DFT results

formula & case & theory & remark & result \\
\hline
low-density amorphous InGaZnO4 (5.53 g/cm³) & O atom (neighbours Ga at 1.82 Å (which has 4 O), Ga at 1.83 Å (4 O), In at 2.10 Å (5 O)), quenched sample no. 8, free of defects & r²SCAN & not checked against measurements; a learned potential made the glass & initial-state O 1s binding-energy shift (relative to its element's mean in the defect-free film) 0.06 eV \\
amorphous In-Ga-Zn oxide (In:Ga:Zn = 1:1:2) & O atom (bonded to 1 In, 1 Ga and 1 Zn; 2.72 Å from the defect) at an O vacancy holding two H (charge 0; as two H on metals; the missing O was bonded to 1 In, 1 Ga and 2 Zn; nearest metals In at 1.9 Å, Zn at 2.4 Å, Zn at 2.4 Å, Ga at 2.7 Å and Zn at 3.4 Å) & r²SCAN & not checked against measurements; a learned potential made the glass; includes a lasting rearrangement of the glass; with the core hole its sign may differ & initial-state O 1s binding-energy shift (relative to its element's mean in the defect-free film) -0.17 eV; initial-state O 1s binding-energy shift (relative to the same atom without the defect) 0.08 eV \\
amorphous In-Ga-Zn oxide (In:Ga:Zn = 2:1:1) & O atom (bonded to 4 In; 2.77 Å from the defect) at an O vacancy (charge +2; the missing O was bonded to 1 In and 2 Ga; nearest metals Ga at 2.3 Å, In at 2.5 Å, Ga at 2.6 Å, In at 3.1 Å and In at 3.6 Å) & r²SCAN & not checked against measurements; a learned potential made the glass; without the cell's charged background, about 0.2 eV higher per unit of positive charge; with the core hole its sign may differ & initial-state O 1s binding-energy shift (relative to its element's mean in the defect-free film) 0.03 eV; initial-state O 1s binding-energy shift (relative to the same atom without the defect) 0.08 eV \\